DFT results

vacancy of Se beside a vacancy of Se across the layer in free-standing monolayer SnSe (puckered) by dielectric-dependent range-separated hybrid r2SCAN (remark: such values missed their lab check) → transition level above valence band (0/-1) 1.39 eV, transition level below conduction band (0/-1) 0.80 eV, transition level relative to the vacuum level (0/-1) -3.69 eV
rutile (TiO2), Sn_Ti center by DD-RSH-CAM (remark: not converged with the cell's size) → transition level above valence band (+1/0) 0.70 eV, transition level below conduction band (+1/0) 3.38 eV